Simulation summary

| compound | symmetry | system | functional | remark | principal ⁵⁹Co hyperfine value (smallest in size) [MHz] | principal ⁵⁹Co hyperfine value (middle in size) [MHz] | principal ⁵⁹Co hyperfine value (largest in size) [MHz] | core-polarization part of the isotropic ⁵⁹Co hyperfine coupling [MHz] |
|---|---|---|---|---|---|---|---|---|
| anatase (titania) | - | Co-for-Ti substitution, charge 0, spin 1/2, about C2v symmetry, nucleus: Co with 6 O at 1.77 to 1.92 Å, part of the defect and with the most spin | HSE | transition-metal guests' couplings missed their lab check; a lower, rearranged state exists; the orbital term is left out, and may be large | 57.4 | 67.8 | -482 | -242 |
| HZO | Pc | Co-for-Hf substitution, polar orthorhombic phase, Hf and Zr in alternate (001) planes, charge 0, spin 5/2, about C1 symmetry, nucleus: Co with 6 O at 1.96 to 2.09 Å, part of the defect and with the most spin | HSE | transition-metal guests' couplings missed their lab check; a lower, rearranged state exists; the orbital term is left out, and may be large | -74.3 | -179 | -183 | -167 |